Calculated properties

LaPd2Bi (P63/mmc, #194) / r2SCAN / interband contribution to ε_2 at 3 eV 13 / interband contribution to ε_2 at 5 eV 9.5
Ni5AuZn6 (Cmmm, #65) / r2SCAN / σ_abs/V for a small spherical nanoparticle in water at λ = 400–700 nm 22 μm²/μm³ / σ_abs/V for a small spherical nanoparticle in water at λ = 700–1350 nm 5.3 μm²/μm³
MgZrPtCu (F-43m) / r2SCAN / bulk modulus B 136 GPa
V4GeC2Sb (P-6m2) / r2SCAN / net μ_spin (SOC) 1.05 μB per formula unit
ZnGa5Al2 (P-1, #2) / r2SCAN / real part of the relative permittivity at 633 nm -60 / ε_2 at 633 nm 18
ScNiZn5 (P4/mmm, #123) / r2SCAN / size of the Ni NMR quadrupolar coupling C_Q 1.43 MHz / highest Ni NQR frequency 0.717 MHz
C6H26N4O10S2 (P-1, #2) / r2SCAN+rVV10 shifted to the HSE06 gap / refractive index extrapolated to infinite wavelength 1.55 / ε_∞ 2.39 / n at 589 nm 1.56 / birefringence Δn at long wavelengths 0.014 / Δn(589 nm) 0.014 / V_d 84
Ga2Al4O8(O2) (Pnnm, #58) / r2SCAN / average Bader volume of Ga 8.8 Å³ / average Bader volume of Al 3.4 Å³ / average Bader volume of O 15.0 Å³
Ti4Co3Zn (Pmmm, #47) / r2SCAN / d(log moment)/d(log volume) 2.09 / bulk modulus of elasticity 147 GPa
Rb2Sb3 (Fmmm, #69) / r2SCAN+rVV10 / average QTAIM charge of Rb 0.75 e / average QTAIM charge of Sb -0.50 e
CsNaTiTe3 (C2/c) / r2SCAN+rVV10 / V_zz at the Cs nucleus -3.57 ×10²¹ V/m² / η_Q(Cs) 0.89 / size of the Cs NMR quadrupolar coupling C_Q 0.296 MHz / highest Cs NQR frequency 0.058 MHz / V_zz at the Na nucleus 0.17 ×10²¹ V/m² / η_Q(Na) 0.07
BaSrBiInO6 (F-43m, #216) / r2SCAN / V_zz at the Ba nucleus 0.00 ×10²¹ V/m² / V_zz at the Sr nucleus 0.00 ×10²¹ V/m² / V_zz at the Bi nucleus 0.00 ×10²¹ V/m² / V_zz at the In nucleus 0.00 ×10²¹ V/m² / V_zz at the O nucleus 11.1 ×10²¹ V/m² / η_Q(O) 0.13